Calculated properties

Crystal & Space group & Method & Result & lab value \\
\hline
orthorhombic BLaN & Cmcm, No. 63 & r2SCAN & D$_{calc}$ 6.30 g/cm3; N(E$_F$) 0.279 per eV per atom & - \\
hexagonal InMg$_3$ & P6$_3$/mmc, No. 194 & r2SCAN & D$_{calc}$ 3.51 g/cm3; ΔE vs. competing phases -6 meV atom⁻¹; cohesive energy (E$_{coh}$) 1.99 eV/atom; N(E$_F$) 0.43 per eV per atom & - \\
NbRuAs & F-43m & r2SCAN & D$_{calc}$ 8.54 g/cm3; ΔE vs. competing phases -74 meV atom⁻¹; cohesive energy (E$_{coh}$) 5.80 eV/atom & - \\
hexagonal ordered ZrBr$_{1.5}$Cl$_{1.5}$ & P$\bar{6}$2m, No. 189 & r²SCAN+rVV10 & D$_{calc}$ 3.80 g/cm3; cohesive energy (E$_{coh}$) 4.39 eV/atom & - \\
CsVF6 & R-3 & r²SCAN+rVV10 & D$_{calc}$ 3.85 g/cm3; ΔE vs. competing phases -151 meV atom⁻¹; cohesive energy (E$_{coh}$) 4.53 eV/atom & - \\
WC-type NNb & - & r2SCAN & D$_{calc}$ 8.17 g/cm3; ΔE vs. competing phases -97 meV atom⁻¹; cohesive energy (E$_{coh}$) 6.94 eV/atom; N(E$_F$) 0.08 per eV per atom & NNb (NaCl type, Fm-3m): cohesive energy = 7.49 eV per atom; NNb (δ, cubic, B1 (rock-salt), Fm-3m): density = 8.47 g/cm³ (calculated from X-ray lattice constants) \\
hexagonal AlMg$_2$ & P$\bar{6}$2m, No. 189 & r2SCAN & D$_{calc}$ 2.06 g/cm3; ΔE vs. competing phases 27 meV atom⁻¹; cohesive energy (E$_{coh}$) 2.33 eV/atom; N(E$_F$) 0.37 per eV per atom & - \\
trigonal AgTe$_2$Y & P3m1, No. 156 & r2SCAN & D$_{calc}$ 5.88 g/cm3; ΔE vs. competing phases 18 meV atom⁻¹; cohesive energy (E$_{coh}$) 3.96 eV/atom & density = 6.6 g/cm³ (trigonal, CuScS2 type, X-ray) \\
TaGeSb & P4/nmm & r2SCAN & D$_{calc}$ 10.90 g/cm3; cohesive energy (E$_{coh}$) 5.00 eV/atom; N(E$_F$) 0.286 per eV per atom & - \\
cubic Ag$_6$GaZn & Fm$\bar{3}$m, No. 225 & r2SCAN & D$_{calc}$ 9.73 g/cm3; ΔE vs. competing phases 39 meV atom⁻¹; cohesive energy (E$_{coh}$) 2.67 eV/atom; N(E$_F$) 0.29 per eV per atom & - \\
LuAg4In & F-43m & r2SCAN & D$_{calc}$ 10.18 g/cm3; ΔE vs. competing phases 32 meV atom⁻¹; cohesive energy (E$_{coh}$) 3.24 eV/atom; N(E$_F$) 0.13 per eV per atom & - \\
cubic La$_3$NSn & Pm$\bar{3}$m, No. 221 & r2SCAN & D$_{calc}$ 6.83 g/cm3; ΔE vs. competing phases -39 meV atom⁻¹; cohesive energy (E$_{coh}$) 5.11 eV/atom; N(E$_F$) 0.63 per eV per atom & - \\